Simulation summary

* aqueous cleavage of the Si-F bond of Si(OSiH3)3-F (a cluster model of fluorinated SiO2) by H3PO4, 3 additional explicit H₂O, etchant at 1 mol L⁻¹, associative reaction path: ωB97M-V/SMD//B3LYP-D4 (remark: this method missed its lab check; in ωB97M-V/SMD it lies below a neighboring minimum, so is no barrier from that side) Gibbs energy of the first transition state relative to the separated reactants (Si-O forms, 25 °C) 48.0 kJ/mol
* aqueous oxidation of the Si-Si bond of Si(AsH2)(SiH3)(OH)-SiH3 (a cluster model of silicon with arsenic) by H2O2, 3 additional explicit water molecules, 1 M etchant, stepwise oxidation: ωB97M-V/C-PCM//B3LYP-D4 (remark: this method missed its lab check; in ωB97M-V/SMD it lies below a neighboring minimum, so is no barrier from that side) Gibbs energy of the first transition state relative to the separated reactants (Si-O forms and H transfer, 25 °C) 66.3 kJ/mol
* water attack on cluster-modeled SiO2 (Si(OH)3-OSi(OH)3) with Si-O bond rupture in aqueous solution, 3 additional explicit water molecules, pure water, associative mechanism: PBE0-D3(BJ)/SMD//B3LYP-D4 (remark: this method missed its lab check; in ωB97M-V/SMD it lies below a neighboring minimum, so is no barrier from that side) Gibbs energy of the first transition state relative to the separated reactants (Si-O forms and 2 H transfers, 25 °C) 65.7 kJ/mol, Gibbs energy of the second transition state relative to the separated reactants (Si-O breaks and H transfer, 25 °C) 72.1 kJ/mol
* oxidation of the Ge–H bond in the SiGe cluster model GeH(SiH3)(OH)–H by HO2⁻ in water, 3 additional explicit water molecules, 1 M etchant, stepwise oxidation: ωB97M-V/SMD//B3LYP-D4 (remark: this method missed its lab check; no saddle was found, so a constrained structure stands in for it) Gibbs energy of the first transition state relative to the separated reactants (Ge-O forms, 25 °C) 20.9 kJ/mol
* aqueous cleavage of the Si-N bond of Si(NHSiH3)3-NH2 (a cluster model of silicon nitride) by water (helped by NH4⁺), 3 additional explicit H₂O, etchant at 1 mol L⁻¹, associative reaction path: ωB97M-V/C-PCM//B3LYP-D4 (remark: this method missed its lab check; the vibrations don't confirm a saddle) Gibbs energy of the first transition state relative to the separated reactants (Si-O forms and H transfer, 25 °C) 63.3 kJ/mol
* aqueous cleavage of the Si-H bond of Si(OSiH3)3-H (a cluster model of silicon's native oxide) by F⁻, 3 additional explicit H₂O, etchant at 1 mol L⁻¹, associative reaction path: DLPNO-CCSD(T)/CBS//B3LYP-D4 plus ωB97M-V/SMD solvation (remark: this method missed its lab check; in ωB97M-V/SMD it lies below a neighboring minimum, so is no barrier from that side) Gibbs energy of the first transition state relative to the separated reactants (Si-F forms, 25 °C) 45.2 kJ/mol
* Si–O bond cleavage in SiF3-OSi(CH3)3 (silylated oxide or low-k film cluster model) by HF2⁻ in aqueous solution, 3 additional explicit H₂O, etchant at 1 mol L⁻¹, associative reaction path: PBE0-D3(BJ)/SMD//B3LYP-D4 (remark: this method missed its lab check; no saddle was found, so a constrained structure stands in for it) Gibbs energy of the first transition state relative to the separated reactants (Si-F forms, 25 °C) 34.1 kJ/mol
* the aqueous cleavage of the Si-H bond of SiH2F-H by water, 3 further explicit waters, in pure water, associative path: DLPNO-CCSD(T)/CBS//B3LYP-D4 plus ωB97M-V/SMD solvation (remark: this method missed its lab check; no saddle was found, so a constrained structure stands in for it; in ωB97M-V/SMD it lies below a neighboring minimum, so is no barrier from that side) Gibbs energy of the first transition state relative to the separated reactants (Si-O forms, 25 °C) 20.1 kJ/mol
* aqueous Si-O scission with F⁻ as the etching species (Si(OSiH3)F2-OSiH3 cluster for SiO2), 3 additional explicit H₂O, etchant at 1 mol L⁻¹, associative reaction path: DLPNO-CCSD(T)/CBS//B3LYP-D4 plus ωB97M-V/SMD solvation (remark: this method missed its lab check; in ωB97M-V/SMD it lies below a neighboring minimum, so is no barrier from that side) Gibbs energy of the first transition state relative to the separated reactants (Si-F forms, 25 °C) 22.7 kJ/mol
* oxidation of the Si-Si linkage in Si(OH)F2-SiH3 (a molecular model of silicon) in aqueous media with H2O2 as the oxidant, 3 additional explicit water molecules, 1 M etchant, stepwise oxidation: DLPNO-CCSD(T)/CBS//B3LYP-D4 plus ωB97M-V/SMD solvation (remark: this method missed its lab check; in ωB97M-V/SMD it lies below a neighboring minimum, so is no barrier from that side) Gibbs energy of the first transition state relative to the separated reactants (Si-O forms and H transfer, 25 °C) 57.5 kJ/mol
* aq. H2O2 oxidation of Si(OH)3-SnH3 (Si-Sn bond, SiGeSn cluster model), 3 additional explicit water molecules, 1 M etchant, stepwise oxidation: ωB97M-V/C-PCM//B3LYP-D4 (remark: this method missed its lab check; the vibrations don't confirm a saddle) Gibbs energy of the first transition state relative to the separated reactants (Si-O forms, 25 °C) 56.8 kJ/mol
* aqueous-phase Si–O hydrolysis of the borosilicate glass model SiF3–OB(OH)2 with H3O⁺ as the acid, 3 additional explicit H₂O, etchant at 1 mol L⁻¹, associative reaction path: LC-ωPBE-D3(BJ)/SMD//B3LYP-D4 (remark: this method missed its lab check; no saddle was found, so a constrained structure stands in for it; probably too high, as the hydronium must stay beside the bond) Gibbs energy of the first transition state relative to the separated reactants (Si-O forms, 25 °C) 49.2 kJ/mol
* the aqueous cleavage of the Si-O bond of Si(OH)3-OSiH3 (a cluster model of SiO2) by water (helped by NH4⁺), 3 further explicit waters, etchant at 1 mol/L, associative path: LC-ωPBE-D3(BJ)/SMD//B3LYP-D4 (remark: this method missed its lab check; in ωB97M-V/SMD it lies below a neighboring minimum, so is no barrier from that side) Gibbs energy of the first transition state relative to the separated reactants (Si-O forms and H transfer, 25 °C) 78.3 kJ/mol, Gibbs energy of the second transition state relative to the separated reactants (H transfer, 25 °C) 83.4 kJ/mol, Gibbs energy of the third transition state relative to the separated reactants (Si-O breaks, 25 °C) 84.0 kJ/mol
* aqueous-phase Si–H bond breaking induced by HF2⁻ in the Si(GeH3)2F–H cluster representing SiGe, 3 additional explicit H₂O, etchant at 1 mol L⁻¹, associative reaction path: PBE0-D3(BJ)/SMD//B3LYP-D4 (remark: this method missed its lab check; no saddle was found, so a constrained structure stands in for it) Gibbs energy of the first transition state relative to the separated reactants (Si-F forms and H transfer, 25 °C) 30.4 kJ/mol
* aqueous cleavage of the Si-Si bond of Si(OH)-Si under the dimer of a nine-atom cage cut from Si(100) and capped with H (a cluster model of silicon) by HF, 3 additional explicit H₂O, etchant at 1 mol L⁻¹, associative reaction path: ωB97M-V/SMD//B3LYP-D4 (remark: this method missed its lab check; in ωB97M-V/SMD it lies below a neighboring minimum, so is no barrier from that side) Gibbs energy of the first transition state relative to the separated reactants (Si-F forms and 2 H transfers, 25 °C) 53.2 kJ/mol
* aqueous cleavage of the B-O bond of [B(OH)F2-OSiH3]⁻ (a cluster model of borosilicate glass) by F⁻, dissociative reaction path, 1 M etchant, 3 added explicit waters: ωB97M-V/C-PCM//B3LYP-D4 (remark: this method missed its lab check; no saddle was found, so a constrained structure stands in for it; in ωB97M-V/SMD it lies below a neighboring minimum, so is no barrier from that side; continuum solvation is poor at so high a charge) Gibbs energy of the first transition state relative to the separated reactants (B-O breaks, 25 °C) 123.3 kJ/mol, Gibbs energy of the second transition state relative to the separated reactants (B-F forms, 25 °C) 121.5 kJ/mol